r²SCAN+D3(BJ) gives SO3 (No. 14) (+1% strain applied along the [001] axis) an effective mass of electrons of 0.79 m₀.
vdW-DF-cx predicts that C24H28N2O4 (No. 15) (at p = 2 GPa) has an effective mass of electrons of 1.45 m₀.
DFT-HSE06 gives AlSiO3 (No. 162) (remark: doubtful) an effective mass of electrons of 1.10 m₀.
TASK predicts that CTe2 (No. 60) (remark: doubtful) has an effective mass of electrons of 0.90 m₀.
DFT-PBEsol gives K3NaAg2SbBi (No. 1) an effective mass of electrons of 0.32 m₀.
optPBE-vdW gives SnCsSb (No. 186) an effective mass of electrons of 0.65 m₀.
N12 predicts that C16H10ZnN4O2 (No. 2) (at p = 2 GPa) (remark: doubtful) has an effective mass of electrons of 5.97 m₀.
vdW-DF-C09 predicts that ZnHgSSe (P3m1) (-3% biaxial strain in the (10-10) plane) has an effective mass of electrons of 0.06 m₀.
DFT-PBEsol predicts that PdK2S2 (No. 36) has an effective mass of electrons of 0.74 m₀.
DFT-r2SCAN gives SnBa4Ge3O12 (No. 1) (biaxial ε∥ = -2%, (001) plane) an effective mass of electrons of 0.55 m₀.
DFT-PBEsol predicts that AlTlAgKS4 (No. 82) has an effective mass of electrons of 0.26 m₀.
r²SCAN+D3(BJ) predicts that Kr (Fm-3m) has an effective mass of electrons of 0.47 m₀. In the lab, Kr (solid, Fm-3m) shows an electron mass of 0.5 m_e (from Wannier series of methyl iodide impurity, impurity absorption spectra).
DFT-r2SCAN predicts that La2MgSiO6 (No. 148) (biaxial ε∥ = -2.4%, (0001) plane) has an effective mass of electrons of 0.64 m₀.
WC predicts that palmierite-type Ba3Nb2O8 (R-3m) has an effective mass of electrons of 0.43 m₀.
DFT-r2SCAN predicts that AlIn3P2Sb2 (No. 38) has an effective mass of electrons of 0.06 m₀.
DFT-PBEsol gives BiGaPt2Zr2 (No. 122) an effective mass of electrons of 0.82 m₀.
DFT-r2SCAN predicts that ZnTa2O6 (C2) (+1.2% biaxial strain in the (001) plane) (remark: doubtful) has an effective mass of electrons of 1.27 m₀.
r²SCAN+D3(BJ) predicts that CS2 (P42/mnm) (remark: doubtful) has an effective mass of electrons of 1.51 m₀.
DFT-r2SCAN gives C8H5ClN4 (No. 2) (biaxial ε∥ = +0.5%, (001) plane) an effective mass of electrons of 3.71 m₀.
DFT-PBEsol gives Zn7PbO8 (No. 156) (biaxial ε∥ = +4.5%, (0001) plane) an effective mass of electrons of 0.53 m₀.
r²SCAN+rVV10 gives C12H16CdN2S8 (No. 12) (biaxial ε∥ = +0.8%, (010) plane) an effective mass of electrons of 1.81 m₀.
DFT-HSE06 gives Sn2GeZnS4 (No. 6) an effective mass of electrons of 0.65 m₀.
DFT-PBEsol gives Sr3BaSeTe3 (No. 38) (biaxial ε∥ = -2%, (010) plane) (remark: doubtful) an effective mass of electrons of 0.34 m₀.
DFT-PBEsol predicts that Fe4Sb4Se3S (No. 1) (at p = 20 GPa) (remark: doubtful) has an effective mass of electrons of 0.80 m₀.
WC gives AgMgPS2O2 (C2) an effective mass of electrons of 0.37 m₀.
vdW-DF3-opt2 predicts that HgSnSe2 (No. 122) (remark: doubtful: the gap is so narrow that the bands may be inverted) has an effective mass of electrons of 0.33 m₀.
SOGGA gives KAlTe2 (P42/m) (-1.5% biaxial strain in the (001) plane) an effective mass of electrons of 0.67 m₀.
rVV10 gives C6Br6 (No. 14) an effective mass of electrons of 0.58 m₀.
HSE12 predicts that a sheet of NbSe2Cl2 (+2% uniaxial strain in its plane, at right angles to a shortest lattice vector) has an effective mass of electrons of 1.50 m₀.
r²SCAN+D3(BJ)-ATM predicts that C4H5IN2O (P-1) (-4.5% biaxial strain in the (010) plane, other dimensions held) (remark: doubtful) has an effective mass of electrons of 1.44 m₀.
vdW-DF-C09 gives Mg2Na2AsP (No. 115) an effective mass of electrons of 0.12 m₀.
DFT-HSE06 predicts that IrN2 (P21/c) (+1% uniaxial strain along [010]) has an effective mass of electrons of 1.44 m₀.